Computed values

[DFT-r2SCAN] Ba4PPt (space group P2/m), -1% (010) biaxial strain: longest P–X distance (X = first-shell neighbor) = 3.173 Å
[DFT-r2SCAN] Mg2N3P (space group Cmc21): longest P–X distance (X = first-shell neighbor) = 1.694 Å
[DFT-r2SCAN] ordered MgSiP0.5Sb0.5As (space group C2), -1.5% (001) biaxial strain: longest P–X distance (X = first-shell neighbor) = 2.528 Å, εzz (z normal to the (001) plane) = 1.170 %
[DFT-r2SCAN] ordered NbAs0.25P0.75 (space group Pmm2): longest P–X distance (X = first-shell neighbor) = 2.560 Å
[DFT-PBEsol] Ga5P3As2 (space group Cm), at 3 GPa: longest P–X distance (X = first-shell neighbor) = 2.342 Å, (V − V0)/V0 = -3.463 %
[DFT-HSE06] silver tetrathiophosphate (Ag3PS4) (space group Pmn21), +0.5% (001) biaxial strain: longest P–X distance (X = first-shell neighbor) = 2.065 Å, εzz (z normal to the (001) plane) = -0.446 %
[DFT-HSE06] LiP3Si2 (space group Imm2): longest P–X distance (X = first-shell neighbor) = 2.456 Å
[DFT-HSE06] In3AlPAs3 (space group Pmm2): longest P–X distance (X = first-shell neighbor) = 2.573 Å
[DFT-r2SCAN] AgCu2PS4 (space group Pmn21), -0.8% (001) biaxial strain: longest P–X distance (X = first-shell neighbor) = 2.075 Å, εzz (z normal to the (001) plane) = 0.589 %
[DFT-r2SCAN] orthorhombic tungsten monophosphide: longest P–X distance (X = first-shell neighbor) = 2.808 Å
[DFT-r2SCAN] Rh3AsP (space group I212121), +0.8% biaxial strain in the (100) plane: longest P–X distance (X = first-shell neighbor) = 2.517 Å, εzz (z normal to the (100) plane) = -0.855 %
[DFT-r2SCAN] ordered In0.5Al0.5P0.5Sb0.5 (space group Pmm2): longest P–X distance (X = first-shell neighbor) = 2.594 Å